r2SCAN shifted to the HSE06 gap run on CaHAsO₄ [P2/c, monoclinic] finished: long-wavelength limit of the optical refractive index n∞ = 1.71, optical permittivity ε_opt = 2.92, RI at 589 nm = 1.73, zero-frequency electronic birefringence Δn(0) = 0.063, 589 nm birefringence = 0.065, νd = 57 [experiment: CaHAsO4 (weilite, P-1): refractive index 1.688 (at 589 nm)]